| formula | theory | remark | result |
|---|---|---|---|
| Pnma Ca2Sn(001) on I4/mmm BaO2(001) | r²SCAN+rVV10 with HSE06 band edges | - | VBO (Ca2Sn relative to BaO2) 2.77 eV; CBO (Ca2Sn relative to BaO2) -0.706 eV |
| RbI(110) (Fm-3m)/RbTmO2(10-14) (R-3m) heterojunction | r²SCAN+rVV10 with HSE06 band edges | 4f levels left out | VBO (RbI relative to RbTmO2) -0.618 eV; CBO (RbI relative to RbTmO2) -1.13 eV |